Calculated properties

initially clean Mo(110) surface with N at a coverage of 7.2 × 10¹⁴ cm⁻², recoil ejection of N from the surface, N recoil perpendicular to and away from the surface, outermost site, 3 N–Mo surface bonds, cell area 0.84 nm², 0 K | PBEsol on r²SCAN geometries (remark: the same calculation in r2SCAN missed its lab check on differences between elements' cohesive energies) | unrelaxed removal energy of neutral N (all atoms fixed): 7.19 eV
TiAl3(001) [I4/mmm], D022 slab, 17.1 Å, relaxed 1×1 in-plane cell, cleavage plane between layers 2.14 Å apart, one Al-only face and one Ti/Al face, the outermost Al of the Al-only face | r2SCAN (remark: r2SCAN probably overstates the clean faces' magnetism) | local magnetic moment: 0.00 μB
cubic BN, Ti substitutional on B (TiB), N↑ − N↓ equivalent to 1 μB at q = 0 and 2 μB at q = -1 | HISS (remark: such values missed their lab check) | vertical emission energy for radiative capture of an electron by the defect in charge state 0: 0.34 eV | vertical electron photoionization energy of the defect in charge state -1: 1.37 eV | vertical optical emission energy, defect to valence band, charge -1 before capture: 5.28 eV | E_abs for hole photoemission to the valence band from q = 0 (vertical): 6.31 eV
perovskite cell of 8 SrTiO3 units with co-substitution of 6 Sr by Ba and 6 Ti by Zr, stress-free SQS, one configuration, sp. gr. Cm, pseudocubic c ≥ b ≥ a | r²SCAN+rVV10 (remark: this method missed its lab check; the cell is polar, so this may be a frozen ferroelectric's response; omits the quantum motion that keeps real SrTiO3 non-polar) | soft-mode frequency along the a axis: 114 cm^-1 | soft TO mode frequency for E ∥ b: 114 cm^-1 | wavenumber of the soft transverse optical phonon polarised along c: 68 cm^-1 | ratio of the soft-mode dielectric strength to the ionic permittivity along a: 0.11 | b-axis soft-mode contribution normalized to the b-axis ionic dielectric constant: 0.11 | relative contribution of the soft mode to the lattice dielectric constant along c: 0.18
zero-bias junction of FE Hf0.5Zr0.5O2(001) (Pca2_1) with Ti-terminated TiN(111) on both sides, 8 cation planes thick, ordered alloy, rock-salt TiN strained to fit the film, abrupt single-domain model, polarization counted from cubic fluorite, with 1/2 O removed and 1/2 N added for each outermost cation at its top interface, polarized toward the top interface | RPBE on r²SCAN+rVV10 geometries (remark: the same calculation in HSE06 missed its lab check; the film became distorted at an interface) | electron injection barrier at the electrode from which the polarization points away: 0.88 eV | electron SBH at the interface on the head side of the polarization vector: 0.46 eV | hole barrier Φ_h at the interface with negative bound polarization charge: 3.25 eV | hole barrier height for polarization directed toward the interface: 3.68 eV
alpha-quartz GeO2, defect pair of a F substitutional on O and a F substitutional on O (FO–FO), charge -1, spin 1/2, about C1 symmetry, nucleus: O with 2 Ge at 1.72 to 1.82 Å, 1.82 Å from the atom with the most spin, the higher in isotropic coupling's size of 2 such | HSE06 (remark: this charge is never the stable one) | site-projected net spin of p character (PAW sphere): 0.032 electrons
an N vacancy with added F near the interface of Si3N4 on the polar faces of Al0.25Ga0.75N, 3.9 Å into the Al0.25Ga0.75N from interface 1, the metal face, (0001), of Al0.25Ga0.75N against Si3N4 | HSE06 (remark: one site in one model; a metastable level; this method missed its lab check) | trap energy E_T − E_V for the +2/+1 transition, with respect to the Al0.25Ga0.75N valence band: 2.86 eV | trap energy E_T − E_V for the +1/0 transition, with respect to the Al0.25Ga0.75N valence band: 2.47 eV
HfH(NH)F* dissociation to HfH(NH)* + F* on the HfN(100) surface exposing both Hf and N | harmonic transition-state theory on optB88-vdW//rev-vdW-DF2 (remark: the same calculation in rev-vdW-DF2 missed its lab check on barriers) | log10 of the forward rate constant in s⁻¹ at 200 °C: -0.5 | log10 of the forward rate constant in s⁻¹ at 300 °C: 1.7 | log10 of the forward rate constant in s⁻¹ at 400 °C: 3.3 | 300 °C reverse rate constant per site at unit coverages, log10(k/s⁻¹): 5.1
wurtzite AlN with B on 4.17% of the cation sites and Lu on 4.17% of the cation sites, stress-free, one quasi-random Al44B2Lu2N48 cell, uniform polarization reversal through the layered hexagonal structure | r2SCAN (remark: not checked against measurements) | ferroelectric switching barrier: 261.5 meV per formula unit | energy difference between the reversed and initial states at fixed dopant positions: -4.7 meV per formula unit | ferroelectric polarization P_s along c, half of the total reversal 2P_s: 134.4 μC/cm²
In-substituted polar orthorhombic HfO2 with In on 6.25% of cation sites and 1.56% of the O sites vacant to compensate it, (111)-oriented film at -2% epitaxial strain, biaxial, one Hf30In2O63 special quasirandom structure, uniform switching through the t-phase | r2SCAN (remark: not checked against measurements; the tetragonal structure is distorted) | ferroelectric switching barrier: 43.1 meV per formula unit | energy difference between the reversed and initial states at fixed dopant positions: 5.1 meV per formula unit | ferroelectric polarization P_s along c, half of the total reversal 2P_s: 51.4 μC/cm²
4H-SiC [P63mc], defect pair of an O substitutional on C and a Mg substitutional on Si (OC–MgSi), 4H polytype, charge -1, spin 1/2, on the hexagonal site of C and the quasi-cubic site of Si, about Cs symmetry, nucleus: C with 4 Si at 1.88 to 1.89 Å, 4.45 Å from the atom with the most spin, mean of 2 alike | r²SCAN on HSE06 geometries (remark: in a test radical the isotropic part was over 25% off the all-electron value) | carbon-13 contact hyperfine coupling: 24.6 MHz | b(¹³C) (where A∥ = a + 2b): 1.71 MHz
H-terminated Si(111) (one H per surface Si) after addition of 3.5 HF per nm², recoil ejection of H from the surface, PKA: outermost H with 1 H–Si bond to the surface, direction: outward normal, cell: 1.15 nm², temperature: 0 K | r²SCAN molecular dynamics (remark: not checked against measurements) | outward kinetic energy of escaped hydrogen (estimated, 4.511 eV recoil): 0.15 eV | outward kinetic energy of escaped hydrogen (estimated, 5.704 eV recoil): 1.50 eV